DFT results

When a nanosheet of rucklidgeite (PbBi$_2$Te$_4$) [R$\bar{3}$m] (thickness of 2 layers) is calculated with LDA, the ionization potential is 5.15 eV.
When the (11$\bar{2}$0) ordered Ga$_{0.2}$Al$_{0.8}$As surface [R3m] (film thickness 6.1 Å) is calculated with PBE+D3(BJ), the electron affinity is 5.02 eV.
When Au substituting for Ni in Na2NiO2 [C2/m] (1 in 7) is calculated with r²SCAN, the lattice constant a is 5.376 Å, the lattice constant b is 9.527 Å, the lattice constant c is 2.902 Å, the mean distance from the doped site to its 4 nearest neighbours is 2.154 Å and the change in volume per atom is 3.107 %.
When substitutional boron on the carbon site in rock-salt niobium carbide [Fm$\bar{3}$m] (site fraction 1/16) is calculated with MACE-MPA-0 (machine-learned potential), the substitution energy is -0.18 eV.